Calculated properties

Q: What does r2SCAN+rVV10 with HSE06 band edges give for V_Cd in MgCdTeSe [R3m] (growth conditions most conducive to defect formation) (remark: further charges may be stable)?
A: The formation energy with Fermi level in mid gap is 0.92 eV.

Task: estimate the r2SCAN+rVV10 with HSE06 band edges result for F_S in SbPS4 [P-1] (most favourable growth environment for this defect, position 2i, (x, y, z) = (0.24, 0.63, 0.66)).
Answer: formation energy with Fermi level in mid gap 0.72 eV

Task: estimate the r2SCAN with HSE06 band edges result for Mg_Ga in AgGaGeS4 [I-4] (growth conditions most conducive to defect formation) (remark: further charges may be stable).
Answer: formation energy with Fermi level in mid gap 0.39 eV

Q: What does r2SCAN+rVV10 with HSE06 band edges give for Br_Se in CuP2Se [Pbca] (growth conditions most conducive to defect formation) (remark: further charges may be stable)?
A: The formation energy with Fermi level in mid gap is 1.34 eV.